DFT results

Calculations on MgHg2ZnTe4 in P3m1 with PBEsol yield an E_f of -0.34 eV per atom. Calculations on orthorhombic palladium lead sulfide (PdPbS) in Pca2_1 with PET-OMat-S (machine-learned potential) yield an E_f of -0.32 eV per atom. With r2SCAN+D3(BJ), we obtain for monoclinic hafnium tin platinum selenide (HfSn2PtSe8) in P2/m an E_f of -0.68 eV per atom. Calculations on Ta2CoAl3 in P63/mmc with mBEEF yield an E_f of -0.42 eV per atom.